First-principles data

Q: What does RPBE + Boltzmann transport give for Ta3B4 [Immm] (remark: the same calculation in r2SCAN missed its lab check)?
A: The phonon-limited electrical resistivity along a at 673 K is 22.9 micro-ohm cm, the electron-phonon resistivity at 673 K along [010] is 29.7 micro-ohm cm, the ρph along the c axis at 673 K is 32.9 micro-ohm cm and the directionally averaged electron-phonon resistivity at 673 K is 27.8 micro-ohm cm.

Q: What does PBEsol + Boltzmann transport give for IrTa [Pmma] (remark: the same calculation in r2SCAN missed its lab check; the phonons aren't converged; the lattice has imaginary phonons at 295 K in one or more functionals; the mean free path is too short for Boltzmann transport to be reliable)?
A: The phonon-limited electrical resistivity along a at 673 K is 104 micro-ohm cm, the electron-phonon resistivity at 673 K along [010] is 56.1 micro-ohm cm, the ρph along the c axis at 673 K is 59.9 micro-ohm cm and the directionally averaged electron-phonon resistivity at 673 K is 68.0 micro-ohm cm.

Task: estimate the RPBE + Boltzmann transport result for InPd2 [Pnma] (remark: the same calculation in r2SCAN missed its lab check).
Answer: phonon-limited electrical resistivity along a at 673 K 63.9 micro-ohm cm, electron-phonon resistivity at 673 K along [010] 26.4 micro-ohm cm, ρph along the c axis at 673 K 19.0 micro-ohm cm and directionally averaged electron-phonon resistivity at 673 K 28.3 micro-ohm cm